Crystal, Space group, Functional, Volume [Å³/atom]
Sr2CdO3, Immm, PBEsol, 15.5